Simulation summary

With r²SCAN, we obtain for TiCrSe₃ in #11 a Cr 3d partial density of states at the Fermi level per eV per Cr atom of 0.20, a Ti 3d partial density of states at the Fermi level per eV per Ti atom of 0.55 and a Se 4p partial density of states at the Fermi level per eV per Se atom of 0.063.
With r²SCAN, we obtain for Rh₁₄FeNb in #123 a Nb 4d partial density of states at the Fermi level per eV per Nb atom of 0.43, a Fe 3d partial density of states at the Fermi level per eV per Fe atom of 0.52 and a Rh 4d partial density of states at the Fermi level per eV per Rh atom of 1.10.
Calculations on GaY₂P in #63 with r²SCAN yield an Y 4d partial density of states at the Fermi level per eV per Y atom of 0.64, a Ga 4s partial density of states at the Fermi level per eV per Ga atom of 0.015, a Ga 4p partial density of states at the Fermi level per eV per Ga atom of 0.24 and a P 3p partial density of states at the Fermi level per eV per P atom of 0.053.
Calculations on IrRh in #123 with r²SCAN yield a Rh 4d partial density of states at the Fermi level per eV per Rh atom of 1.02 and an Ir 5d partial density of states at the Fermi level per eV per Ir atom of 1.01.
Calculations on ZnNi₂Y₂ in #15 with r²SCAN yield an Y 4d partial density of states at the Fermi level per eV per Y atom of 0.79, a Ni 3d partial density of states at the Fermi level per eV per Ni atom of 0.37 and a Zn 3d partial density of states at the Fermi level per eV per Zn atom of 0.010.
With r2SCAN+rVV10, we obtain for BaAu2SnBi in P21/m a Ba 5d partial density of states at the Fermi level per eV per Ba atom of 0.35, an Au 5d partial density of states at the Fermi level per eV per Au atom of 0.090, a Sn 5s partial density of states at the Fermi level per eV per Sn atom of 0.050, a Sn 5p partial density of states at the Fermi level per eV per Sn atom of 0.47, a Bi 6s partial density of states at the Fermi level per eV per Bi atom of 0.019 and a Bi 6p partial density of states at the Fermi level per eV per Bi atom of 0.41.
With r²SCAN, we obtain for Mg₉CaBa₂ in #166 a Ba 5d partial density of states at the Fermi level per eV per Ba atom of 1.35 and a Ca 3d partial density of states at the Fermi level per eV per Ca atom of 0.94.
Calculations on Al₂Au₄MnMg in #166 with r²SCAN yield a Mn 3d partial density of states at the Fermi level per eV per Mn atom of 0.33, an Au 5d partial density of states at the Fermi level per eV per Au atom of 0.062 and an Al 3p partial density of states at the Fermi level per eV per Al atom of 0.33.
Calculations on AgPt₂W in #123 with r²SCAN yield a W 5d partial density of states at the Fermi level per eV per W atom of 0.72, a Pt 5d partial density of states at the Fermi level per eV per Pt atom of 0.33 and an Ag 4d partial density of states at the Fermi level per eV per Ag atom of 0.058.
With r²SCAN, we obtain for ZnCu₂NiSc₄ in #166 a Sc 3d partial density of states at the Fermi level per eV per Sc atom of 0.67, a Ni 3d partial density of states at the Fermi level per eV per Ni atom of 0.36, a Cu 3d partial density of states at the Fermi level per eV per Cu atom of 0.096 and a Zn 3d partial density of states at the Fermi level per eV per Zn atom of 0.013.
Calculations on AlFeCa₂PO₃ in #129 with r²SCAN yield a Ca 3d partial density of states at the Fermi level per eV per Ca atom of 0.003, a Fe 3d partial density of states at the Fermi level per eV per Fe atom of 0.088, an Al 3p partial density of states at the Fermi level per eV per Al atom of 0.00, a P 3p partial density of states at the Fermi level per eV per P atom of 0.007 and an O 2p partial density of states at the Fermi level per eV per O atom of 0.00.
Calculations on AuNb₂Ta₆ in #12 with r²SCAN yield a Ta 5d partial density of states at the Fermi level per eV per Ta atom of 0.73, a Nb 4d partial density of states at the Fermi level per eV per Nb atom of 0.68 and an Au 5d partial density of states at the Fermi level per eV per Au atom of 0.19.